| crystal | lab value | method | computed minimum direct energy gap [eV] | harmonic average of the effective mass of holes over crystal directions [m0] |
|---|---|---|---|---|
| monoclinic lanthanum dititanate | optical gap 4.0 eV | HSE06 | 4.501 | 2.042 |